When subsurface interstitial N under the Co/Si-terminated CoSi(100) surface (the most weakly bound atom of an adsorbed layer of 5.1 N atoms/nm² (4 per cell), with the others left on the surface, most stable site up to 2.15 Å deep) is calculated with rev-vdW-DF2 (remark: magnetic, but relaxed without spin), the lowest of the three vibrational frequencies of N (host atoms fixed) is 432 cm⁻¹, the median of the three nitrogen vibration frequencies in the rigid-lattice approximation is 519 cm⁻¹ and the ν_max(N) (highest of 3 modes, fixed host) is 664 cm⁻¹.